First-principles data

r2SCAN predicts that a Se_N center in InAl₇N₈ (space group Cm) (an ordered alloy, on the 2a site with 4 Al neighbours at a mean 1.94 Å) has a QTAIM charge of the Se atom with the defect in the +1 charge state of -1.66 e.